| Compound | Space group | Case | Functional | Remark | Result |
|---|---|---|---|---|---|
| 4H-carborundum | - | vacancy-Ti pair (VSi–TiSi), in its lowest form at each charge | HSE | not checked against measurements | E_f(strained) − E_f(unstrained) for q = -2 at E_F = E_VBM, hydrostatic ΔV/V_0 = -1.5% 170 meV; E_f(strained) − E_f(unstrained) for q = -2 at E_F = E_VBM, hydrostatic ΔV/V_0 = +1.5% -182 meV; change in defect formation energy at -2% biaxial strain in the (001) plane for charge state -2, with the Fermi level at the VBM 186 meV; formation energy at -1% strain under [100] uniaxial stress relative to the unstrained crystal, charge state -2, energetically most favourable orientation, Fermi level at the valence band maximum -71 meV; formation energy at +1% strain under [100] uniaxial stress relative to the unstrained crystal, charge state -2, energetically most favourable orientation, Fermi level at the valence band maximum -196 meV |
| gas-phase ligand-exchange reaction MoHCl3 + AlH3 → MoH2Cl2 + AlH2Cl | - | - | CCSD(T)//ωB97X-D3(BJ) | not checked against measurements | ΔH_r(T = 298 K) -18.3 kJ/mol |
| clean Mo(110) surface | - | band of the symmetric N-C stretch of CH3 bonded to N (one mode per cell) at the reacting site before the step NMe2* → NMe* + CH3* (earlier: NMe2 is adsorbed alone), 1.1 nm² cell | rev-vdW-DF2 | not checked against measurements | infrared band strength per cell for out-of-plane polarisation 7.8 km/mol |
| bare Ir(100) following oxygen adsorption, 27.2 × 10¹⁴ cm⁻² O added | - | 1.18 nm² cell | r2SCAN+rVV10 | a rebuilt layer, which a real surface needn't reach; this method missed its lab check on level shifts | work function 5.75 eV; Φ(modified) − Φ(unmodified) 0.02 eV |
| Cl diffusion along the Σ19 (331)[1-10] symmetric tilt grain boundary in fcc Cu | - | - | GGA-PBEsol | the same calculation in r2SCAN missed its lab check | activation enthalpy of diffusion in the [1-10] direction, including any defect formation enthalpy 0.91 eV; activation enthalpy of diffusion in the [11-6] direction, including any defect formation enthalpy 1.15 eV; activation energy difference relative to bulk diffusion, along the easiest direction -0.69 eV; difference between grain-boundary and bulk activation energies plus segregation energy (lowest-barrier direction) -1.61 eV |
| the gas-phase insertion RuOF4 + SiCl2 → RuO(SiCl2F)F3 | - | - | ωB97X-D3(BJ) | - | Ru–F bond distance (reacting bond, first reactant) 1.83 Å; BO_Mayer(Ru–F) of the reacting bond in reactant 1 0.83; Hirshfeld atomic charge on ruthenium in reactant 1 1.00 e |
| monoclinic zirconium oxide | P2_1/c | Ag incorporated on the Zr sublattice (AgZr), net spin 0 μB at charge -1 and 1 μB at charge -2 | r²SCAN | such barriers missed their lab check, and real ones can be far lower | electron capture barrier E_b (classical, CCD, initial charge state q = -1) 0.63 eV; Marcus barrier for conduction-band electron capture by the -1 charge state 0.63 eV |
| gas-phase dissociative electron attachment e⁻ + GeCl3(NMe2) → GeCl2(NMe2) + Cl⁻ | - | - | CCSD(T)//ωB97X-D3(BJ) | not checked against measurements | thermodynamic threshold (T = 0 K) 0.32 eV |
| Ge_Al at an interfacial Al dangling bond with three N back-bonds in Si3N4 on the polar faces of Al0.25Ga0.75N | - | 0.7 Å into the Al0.25Ga0.75N from interface 1, the metal face, (0001), of Al0.25Ga0.75N against Si3N4 | HSE | one site in one model | net spin magnetic moment in charge state -1 1 μB; nearest-neighbour distance of the Ge atom (Ge–N), q = -1 2.010 Å; IAO partial charge on Ge (charge state -1) 0.57 e; maximum Hirshfeld spin moment on a single atom (Ga), charge state -1 0.34 μB |
| amorphous HfO2 surface at a coverage of 6.7 OH per nm² | - | C atom (bonded to 3 H and C) of intact adsorbed HNEtMe, coverage 0.84 per nm² | HSE06 ΔSCF on r2SCAN+rVV10 geometries | its lab check passed, but had no case like this; one small patch, and a learned potential made the glass | E_B(C 1s) (adsorbate-free surface E_vac = 0, calibrated to one experimental line) 289.75 eV |
| hexagonal tantalum mononitride (TaN) | P-62m | vacancy-assisted Cr migration, on Ta's site, paired with a vacancy of Ta | optB86b-vdW on r2SCAN geometries | not checked against measurements; may not be converged with the cell's size | binding energy of the solute–vacancy pair (positive values mean binding) -0.10 eV |
| Rh | Fm-3m | in shear on (110) along [1-10], other stresses relaxed | r²SCAN | run without spin, though a magnetic state lies lower at the highest stress | shear stress (true) at 1.4% applied shear strain 1.78 GPa; shear stress (true) at 3.5% applied shear strain 4.39 GPa; shear stress (true) at 7% applied shear strain 8.49 GPa; shear stress (true) at 10.5% applied shear strain 12.2 GPa; shear stress (true) at 14% applied shear strain 15.4 GPa |
| gaseous TaI | - | name: tantalum monoiodide | binary-encounter-Bethe (BEB) theory on G0W0 levels//ωB97X-D3(BJ) | not checked against measurements; a ground state's spin is unsure | maximum of the total ionization cross section σ_ion(E) for electron collisions 13.3 Å²; energy of the electron-impact ionisation cross-section maximum 50 eV |
| Ti at a Ni site of the [001] Σ5 (210) symmetric tilt grain boundary in C1 (CaF2-type) NiSi2 | - | substituting on the most open Ni site, one solute atom per 1.30 nm² | r²SCAN | not checked against measurements | segregation energy from its most stable form, off the lattice sites beside an empty Ni site, in bulk NiSi2 (negative if bound) -2.05 eV |
| Si–Ge bond cleavage in SiH2(GeH3)-GeH3 (a cluster model of SiGe) by OH⁻ in aqueous solution | - | no further explicit waters, etchant at 1 mol/L, associative path | r2SCAN-D4/SMD//B3LYP-D4 | this method missed its lab check; the change with temperature is unreliable; with so few waters the barrier may be far off; ωB97M-V's barriers for Ge and SiGe are far above those from measured etch rates | base-10 logarithm of the per-bond Eyring rate in s⁻¹ at 80 °C and an etchant concentration of 1 mol L⁻¹ 8.4 |
| β-Si3N4(0001) with 6.0 F and 6.0 NH per nm² | - | ligand transfer F* + GeCl4 → Cl* + GeFCl3, which hands Cl to a top Si atom (originally bonded to 3 N and 1 F), 1.50 nm² cell | transition-state theory on ωB97M-V//r2SCAN+rVV10 with a CCSD(T) cluster correction | r2SCAN+rVV10 missed its lab check on barriers | log10 r (r in s⁻¹ per free site) from the gas phase at 1 Torr, 150 °C -28.0; log10 r (r in s⁻¹ per free site) from the gas phase at 1 Torr, 250 °C -22.4; log10 r (r in s⁻¹ per free site) from the gas phase at 1 Torr, 350 °C -18.6; log10(k/s⁻¹) from the adsorbed state at 150 °C -21.2; log10(k/s⁻¹) from the adsorbed state at 250 °C -14.9; log10(k/s⁻¹) from the adsorbed state at 350 °C -10.6 |
| Zn on Si's site near the interface of amorphous SiO2 on amorphous InGaZnO4 (model 2) | - | 5.7 Å into the amorphous SiO2 from interface 2, at a site bonded to 4 O, Fermi level at the VBM of amorphous InGaZnO4, against hcp Zn and Si | HISS | one site in one model; not converged with the cell's size; a hybrid's energy for a metal is a doubtful reference; not checked against measurements | formation energy of the 0 charge state 8.99 eV |
| amorphous In-Ga oxide (In:Ga = 1:1) | - | Ga atom (bonded to 4 O at 1.86 to 1.90 Å), defect-free, quenched sample 8 | r2SCAN with semicore states | such values missed their lab check; a learned potential made the glass | nuclear quadrupole coupling constant C_Q of ⁷¹Ga -14.4 MHz |
| 2H-aluminium nitride | - | Ir incorporated on the Al sublattice (IrAl), charge -1, spin 3/2, about C3v symmetry, nucleus: N with 3 Al at 1.84 to 1.85 Å and 1 Ir at 2.14 Å, 2.14 Å from the atom with the most spin, mean of 3 alike | HSE | - | spin-up minus spin-down p occupation in the atom's PAW sphere 0.091 electrons |
| gas-phase ligand exchange WO2Cl2 + Al(N(CH3)2)3 → WO2(N(CH3)2)Cl + Al(N(CH3)2)2Cl | - | - | PBE0-D3(BJ)//ωB97X-D3(BJ) | not checked against measurements | ΔH_r(T = 298 K) -75.7 kJ/mol |
| fluorine substituting for oxygen in amorphous gallium zinc oxide with Ga:Zn = 1:1 | - | at an O site originally bonded to Ga at 1.86 Å, Ga at 1.87 Å, Zn at 1.93 Å | HSE06 (relaxed in HSE06) | a learned potential made the glass; not checked against measurements; one site in one model; includes a lasting rearrangement of the glass | E_c − ε(-/+) -0.04 eV |
| pristine TiN(100) | - | C atom (in C9H17N2Zr; bonded to 3 H and N; one of 4 alike) of the adsorbed product of the step ZrCp(NMe2)3 → Zr(C5H5)(NMe2)2* + NMe2*, coverage 0.86 per nm² | r2SCAN on r2SCAN+rVV10 geometries | the program warned about the relaxation's electronic state; the product may have lower forms; the hole is probably overscreened in this small cell | final-state Bader charge of C, including the core-hole charge -0.79 e; number of electrons gained by the adsorbate on core-hole formation from Bader analysis, which overestimates the charge transfer 0.70 |
| N DB with two Si back bonds near the Si3N4/GaN interfaces on the polar faces | - | 4.6 Å into the amorphous Si3N4 from interface 2, the N face, (000-1), of GaN against Si3N4 | HISS | one site in one model; shallow levels aren't counted; the defect moves or rebonds away from this site | q(E_F = E_VBM), GaN 1 e; favored charge state under n-type-limit conditions, E_F = E_C of GaN -1 e |
| acid–base equilibrium [In(C2H3N3)2(H2O)4]³⁺ ⇌ H⁺ + [In(C2H3N3)2(OH)(H2O)3]²⁺ in aqueous medium | - | ligand, in any protonation state: 1,2,4-triazole | LC-ωPBE-D3(BJ)/SMD//B3LYP-D4 with no outer waters and a literature proton hydration energy | the same calculation in ωB97M-V/SMD missed its lab check; the method's mean absolute error on like measurements is 4.1 log units | acid dissociation exponent at 25 °C 2.0 |